We ran rev-vdW-DF2 on MoReS3Se [Pmm2] (under biaxial strain of -0.8% in the (010) plane) and found that its density of states within about 0.4 eV of the Fermi energy is 0.418 states/eV per atom, its ΔE vs. the undeformed cell is 1.371 meV per atom and its average in-plane stress (σxx + σyy)/2 (tensile > 0) is -1.482 GPa.
When ZrMoTi2O8 (zirconium molybdenum titanium oxide) [C222] is calculated with DFT-PBE, the density of states within about 0.4 eV of the Fermi energy is 0.366 states/eV per atom and the spin polarisation near the Fermi level is 73.46 %.
We ran revPBE on Ge2NiPt3Si2 [Pm] (uniaxial strain ∥ [001]: +2.4%) and found that its density of states within about 0.4 eV of the Fermi energy is 0.329 states/eV per atom, its ΔE vs. the undeformed cell is 3.470 meV per atom and its uniaxial normal stress (compression negative) is 2.769 GPa.
We ran DFT (LDA) on Ta3VC4 (tantalum vanadium carbide) [C2/m] (ordered variant in C2/m) and found that its density of states within about 0.4 eV of the Fermi energy is 0.396 states/eV per atom.